When Sr2Bi2O5 in P21/c (at 300 K) is calculated with r²SCAN, the frequency below which heat is carried (50%) is 36 cm-1 and the frequency below which heat is carried (90%) is 221 cm-1.
We ran r²SCAN on Sr₂AgSbO₆ in P2₁/c and found that its rms displacement at 298 K (Ag, a) is 0.067 Å, its rms displacement at 298 K (Ag, b) is 0.061 Å, its rms displacement at 298 K (Ag, c) is 0.083 Å, its rms displacement at 298 K (Sr, a) is 0.086 Å, its rms displacement at 298 K (Sr, b) is 0.095 Å and its rms displacement at 298 K (Sr, c) is 0.096 Å.